DFT results

DyPt2Si (space group Pnma) by DFT-r2SCAN -> cell volume per atom 17.4 Å^3/atom